Simulation summary

We ran PBEsol on AgMnSe2 (R3m) (remark: not the ground state) and found that its V/N is 20.4 Å3/atom.
When As1 Ga6 P5 (P31m) is calculated with PET-MAD-S 1.6+D3(BJ) (machine-learned potential) (remark: without LO-TO splitting), the top zone-centre optical mode is 379 cm-1.